DFT results

According to DFT-PBEsol, a neutral Se-on-S antisite in Mn2SSe [R-3m] (28-atom cell, from the pure elements) has a defect formation enthalpy ΔHf of 0.48 eV.
At the DFT-PBEsol level, the (100) surface of Ca4P2O [I4/mmm] (11.3 Å film) shows an IP of 2.93 eV.
According to PET-OMAD-S (machine-learned potential), rock-salt SnSe [Fm-3m, no. 225] has a polycrystalline longitudinal elastic wave velocity vl of 3.720 km/s, an isotropic aggregate VS of 1.895 km/s and an elastic-constant Debye temperature TD of 212.6 K. When SnSe (Pnma) is measured, the transverse speed of sound is 1250 m/s (ultrasonic pulse echo) and the Debye temperature is 142 K (single crystal, 300 K, from elastic constants, from sound velocities along b, ultrasonic pulse-echo). When SnSe (α, Pnma) is measured, the longitudinal speed of sound is 2717 m/s.
According to DFT (r2SCAN), a neutral Si vacancy (next to 3 Ge, 3 Mo, 2 Si and 2 W) in WMoGe2Si2 [Amm2] (36-atom cell) has a density of states within about 0.4 eV of the Fermi energy of 0.308 states/eV per atom.